First-principles data

We ran LDA on Sn substituting for Al (site 4 of 4) in CaMg3Al8 (P3m1) (1 in 24) and found that its near-Fermi-level density of states (DOS, window half-width ≈ 0.4 eV) is 0.424 states/eV per atom. When the Ni_Ir defect in Ir2NbRu (P4/mmm) (substitution level 1/16) is calculated with BEEF-vdW, the near-Fermi-level density of states (DOS, window half-width ≈ 0.4 eV) is 0.708 states/eV per atom.